Simulation summary

* MgZn3S2Se2 [R3m], neutral Se-on-S antisite (next to 1 Mg and 3 Zn), 32-atom cell: PBE0 calculated largest gap near E_F 3.385 eV, calculated energy of the lowest unoccupied state relative to the highest occupied state 3.385 eV